Simulation summary

* eta-AuSn₄ (001) (Ccce, no. 68), 6.7 Å film: DFT-PBEsol calculated band gap 0.00 eV
* ScAuSi (P6̄m2, no. 187): PET-OMAD-S (machine-learned potential) formation energy -0.84 eV/atom